## reaction of adsorbed MoCl4 with adsorbed SiH3 to adsorbed MoCl3 and adsorbed SiH3Cl on Mo/Si-terminated tetragonal MoSi2(110)
rev-vdW-DF2 results
TS Mo···Cl distance (bond cleavage): 4.74 Å
Cl-Si separation at the saddle point for the nascent bond: 2.97 Å
ν‡ (magnitude of the imaginary frequency, fixed slab): 75 cm^-1
transition-state net Bader charge of the adsorbate: -1.50 e
ZPE correction to E_a,fwd: -0.01 eV